Computed values

| compound | system | functional | remark | result |
|---|---|---|---|---|
| (0001) surface of β-Si3N4 covered with NH2 (6.0 nm⁻²) and NH (6.0 nm⁻²) | reaction N-H* + N-Ti(OiPr)3* → (N)2Ti(OiPr)2* + iPrOH (later ligand exchange; following N-H* + Ti(OiPr)4 → N-Ti(OiPr)3* + iPrOH; the grafted Ti is bonded to one NH of the surface), 1.50 nm² cell | transition-state theory on RPBE//r2SCAN+rVV10 | r2SCAN+rVV10 missed its lab check on barriers; may be largely strain | log10 of the rate constant of crossing the barrier in s⁻¹ (100 °C) -6.5; log10 of the rate constant of crossing the barrier in s⁻¹ (200 °C) -2.6; log10 of the rate constant of crossing the barrier in s⁻¹ (300 °C) 0.0; log10 of the rate constant of crossing the barrier in s⁻¹ (400 °C) 1.8 |
| a Ga dangling bond (backed by three N) near the interface of Al2SiO5 on GaN(0001) | 0.9 Å into the GaN from interface 1, the Ga face, (0001), of GaN against Al2SiO5, total charge 0, reaction: Ga-H → bare Ga + H on a nearby anion | HISS | one path at one site in one model; not checked against measurements | forward barrier 2.33 eV |
| amorphous oxide with a metal composition of In:Ga:Zn = 1:3:6 | O atom (of a hydroxyl; neighbours Zn at 2.01 Å (which has 4 O), In at 2.24 Å (4 O); H at 0.980 Å; 0.98 Å from the defect) at interstitial H (charge -1; as a hydroxyl; nearest metals Zn at 2.5 Å, Zn at 2.6 Å, In at 2.7 Å, In at 2.8 Å and In at 3.1 Å) | LAK ΔSCF on r2SCAN geometries | a learned potential made the glass; metals trap two of the electrons, and in HSE06 such forms are almost never as stable as charge +1; without the cell's charged background, about 0.2 eV higher per unit of positive charge | core-level O 1s binding-energy shift (relative to its element's mean in the defect-free film) 0.38 eV |
| uncoated rutile-phase SnO2(110) | ordered monolayer of the phosphonic acid C11H25O3P (R-PO(OH)2 → RPO3H* + H*, R = undecyl, H* on a surface anion), 2.33 molecules per nm², 1 per cell | rev-vdW-DF2 | not checked against measurements; sensitive to the slab's thickness; protons moved, so the layer isn't quite the equation's product | reaction energy per molecule (from the uncoated surface and the gas, negative if favourable) -4.45 eV; reaction energy per area (from the uncoated surface and the gas, negative if favourable) -10.4 eV/nm² |
| C–SiH bond scission in cyclo[CH(SiH)CHCHCHCH]* giving (Cp)* + SiH* on Si/Ti-terminated C54-TiSi2(131) (lattice axes a < b < c) | - | RPBE//rev-vdW-DF2 | - | activation barrier from the adsorbed reactant 0.27 eV |
| Si–O bond cleavage in the tin silicate cluster model SiF3–OSn(OH)3 by F⁻ in aqueous solution | 3 further explicit waters, etchant at 1 mol/L, associative path | r2SCAN-D4/SMD//B3LYP-D4 | this method missed its lab check; the metal has fewer neighbors than in many solids, so may react far more easily than its film; the metal may hold too few waters; forms with a further bridge, which can be much lower, were left out | Gibbs energy barrier at 25 °C (largest rise from the reactants or any minimum reached first) 32.0 kJ/mol; log10 of the Eyring rate per bond in s⁻¹ (25 °C, 1 mol/L of etchant) 7.2 |
| perovskite KNbO3 | (110) film at 0% biaxial strain, space group R3m, pseudocubic axes a ≤ b | DFT-PBEsol | the same calculation in r2SCAN+rVV10 missed its lab check; the cell is polar, so this may be a frozen ferroelectric's response; one mode may be slightly unstable; r2SCAN+rVV10 missed a lab check of how strain shifts anatase's soft mode | soft-mode frequency along a 205 cm-1; soft-mode frequency along b 205 cm-1; soft-mode frequency along c 204 cm-1; soft-mode share of the ionic permittivity along a 0.71; soft-mode share of the ionic permittivity along b 0.71; soft-mode share of the ionic permittivity along c 0.74 |
| unsaturated As bond with As, Ga and In back-bonds, one each, near the interface of Al2O3 on As-terminated In0.5Ga0.5As(001) | 1.4 Å into the In0.5Ga0.5As from interface 2, the lower As-terminated (001) face of In0.5Ga0.5As against Al2O3, total charge 0, reaction: among the atoms of As-H + HCl, a step that breaks As-H, As-H and Ga-As and forms As-As and H-H | r2SCAN + harmonic transition-state theory | one path at one site in one model; a more direct path may be much lower; only H's modes are counted, with one too many at the saddle; no tunnelling; not checked against measurements | kinetic isotope effect on the forward rate, hydrogen over deuterium (at 125 °C) 2.0; kinetic isotope effect on the forward rate, hydrogen over deuterium (at 400 °C) 1.4; kinetic isotope effect on the reverse rate, hydrogen over deuterium (at 125 °C) 2.1; kinetic isotope effect on the reverse rate, hydrogen over deuterium (at 400 °C) 1.7 |
| Y at the symmetric Σ17 [001] tilt grain boundary with (530) boundary plane in bcc Mo | one solute atom per 0.87 nm² | DFT-r2SCAN | not checked against measurements | free-surface segregation energy from a substitutional site in bulk Mo (negative if bound) (solute left where the cleavage finds it) -2.62 eV |
| zircon-type HfSiO4 | Hf-site Be | r2SCAN with HSE06 band edges + a polaron self-interaction correction | such peaks were too low in GaN | emission peak if radiative (electron capture at charge -1) 3.94 eV |
| TiN(111) slab with a full monolayer of NH at the lattice sites of the next N layer | band of the antisymmetric Ti-N stretch of N bonded to Mo and three Ti (mixed with the antisymmetric Ti-N stretch of NH bonded to three Ti; Mo-Cl stretch of Cl bonded to Mo; one mode per cell) at the reacting site after the step N-H* + MoO2Cl2 → N-MoO2Cl* + HCl, 0.9 nm² cell | r2SCAN+rVV10 | an idealized termination; the product may have lower forms | mean length of the stretching bonds 2.105 Å; Cartesian force constant between the bond's two atoms (along the bond) 1.3 eV/Å² |
| initially clean GaAs(110) with 6.7 adsorbed HBr molecules per nm² | 1.35 nm² cell | HSE06//r2SCAN+rVV10 | a rebuilt layer, which a real surface needn't reach; r2SCAN+rVV10 missed its lab check on level shifts | shift of the vacuum level from the unmodified surface (against the potential deep in the slab) -0.39 eV |